Calculated properties

r2SCAN run on BaCaSbF7 (space group P21/c) finished: computed band gap = 4.74 eV
HSE06 run on Tl3MnSb2S6 (space group P-1) finished: computed band gap = 0.53 eV
HSE06 run on FeGeOTe (space group P4/nmm) finished: computed band gap = 0.18 eV
r2SCAN+U run on Rb2KNp2O7 (space group P-1, No. 2) finished: computed band gap = 1.61 eV
r2SCAN run on Ni3PtAl4 (space group R3, No. 146) finished: computed band gap = 0.00 eV
HSE06 run on Pb5SeS4 (space group I4/mmm, No. 139) finished: computed band gap = 0.73 eV
HSE06 run on BaPt2Bi2 (space group P2_1/m, No. 11) finished: computed band gap = 0.00 eV
HSE06 run on KNaY2F8 (space group Pmmm, No. 47) finished: computed band gap = 8.95 eV
HSE06 run on Na2Mn(SO4)2 (space group C2/c, No. 15) finished: computed band gap = 6.08 eV
GW (G0W0@r2SCAN) run on Zn2SiO4-V finished: computed band gap = 4.94 eV; vs measured: Zn2SiO4 (willemite, R-3): band gap 5.4 eV
HSE06 run on HgSnPo (space group P4/nmm, No. 129) finished: computed band gap = 0.00 eV
r2SCAN run on SmCu4Al8 (space group I4/mmm, No. 139) (remark: 4f levels left out) finished: computed band gap = 0.00 eV
r2SCAN run on CaFeIrP2 (space group I-4m2, No. 119) finished: computed band gap = 0.00 eV
HSE06 run on LaFeCoGe2 (space group I-4m2, No. 119) finished: computed band gap = 0.00 eV
r2SCAN+rVV10 run on RbBa2US5 (space group Immm) finished: computed band gap = 1.27 eV
r2SCAN run on Fe3Rh2Ir6 (space group P-1) finished: computed band gap = 0.00 eV